NbAu2 [P6/mmm], (10-10) surface, 8.0 Å film | HSE06 | calculated bandgap 0.0 eV
LaAgAl4Ge2 [R-3m], (10-10)-oriented surface, film thickness 3.7 Å | PBEsol | surface energy per unit area 1.2 J/m^2